vacant Si site near the interface of SiO$_2$ on 4H-SiC(1$\bar{1}$00), 4H-SiC side of interface 2, depth 3.8 Å, site with 4 C neighbors | DFT-HSE06 (remark: one site in one model; a metastable level; this method missed its lab check) | trap energy E$_T$ − E$_V$ for the -1/-2 transition, with E$_V$ of 4H-SiC 2.41 eV | (-1/-2) level below E$_C$ of 4H-SiC 0.72 eV | defect level (-1/-2) above E$_V$ of a-SiO$_2$ 4.91 eV | depth of the (-1/-2) defect level below the conduction band edge of amorphous SiO$_2$ 2.57 eV